DFT (r2SCAN) gives SrCaMg4BiSb3 (P21/m) a ΔHf of -0.8 eV per atom.
r2SCAN+D4 gives orthorhombic La2HAsO2 (#63) a ΔHf of -2.5 eV per atom.
DFT (r2SCAN) predicts that cubic ScPt2Zn (#225) has a ΔHf of -1.0 eV per atom.
DFT (r2SCAN) gives Ti3O2N2 (Cmmm) a ΔHf of -2.4 eV per atom.
DFT (r2SCAN) gives rhombohedral Sr3SnS4 (#166) a ΔHf of -1.9 eV per atom.
When CaB2O4 (orthorhombic, Pbcn) is measured, the formation enthalpy is -2031 kJ/mol. DFT (r2SCAN) gives CaB2O4 (P21) a ΔHf of -2.9 eV per atom.
r2SCAN+rVV10 predicts that trigonal HgGe3Si4As2 (#164) has a ΔHf of 0.0 eV per atom.
DFT (PBEsol) predicts that tetragonal Sc2TiNb2In (#123) has a ΔHf of -0.1 eV per atom.
r2SCAN+rVV10 gives tetragonal In4S5 (#87) a ΔHf of -0.7 eV per atom.
HSEsol gives CsGaP (P42/mcm) a ΔHf of -0.3 eV per atom.
DFT (r2SCAN) gives NaLaSn (F-43m) a ΔHf of -0.5 eV per atom.
r2SCAN+rVV10 gives orthorhombic K4(O2)F2 (#65) a ΔHf of -1.9 eV per atom.
DFT (r2SCAN) predicts that cubic ScFeCo2 (#225) has a ΔHf of -0.2 eV per atom.
DFT (r2SCAN) predicts that HgCdTe2 (P213) has a ΔHf of -0.3 eV per atom.
DFT (r2SCAN) gives orthorhombic TaMo (#74) a ΔHf of -0.2 eV per atom.
DFT (r2SCAN) predicts that tetragonal Dy3PaNi4B16 (#119) has a ΔHf of -0.6 eV per atom.
DFT (r2SCAN) gives orthorhombic HgTa2O6 (#60) a ΔHf of -2.5 eV per atom.
r2SCAN+rVV10 gives tetragonal Sn(O2)2 (#141) a ΔHf of -0.3 eV per atom.
DFT (r2SCAN) predicts that CuAl2Si2As5 (C2) has a ΔHf of -0.3 eV per atom.
r2SCAN+rVV10 predicts that trigonal Ba2OSe (#152) has a ΔHf of -2.5 eV per atom.
DFT (r2SCAN) gives tetragonal Sr2VMoO6 (#123) a ΔHf of -2.8 eV per atom.
DFT (r2SCAN) gives orthorhombic CsGaP2 (#19) a ΔHf of -0.6 eV per atom.
hybrid DFT (HSE06) gives orthorhombic Ba2LaAs2Cl (#59) a ΔHf of -1.8 eV per atom.
DFT (r2SCAN) gives hexagonal ordered W0.5Mo1.5N3 (#193) a ΔHf of -0.6 eV per atom.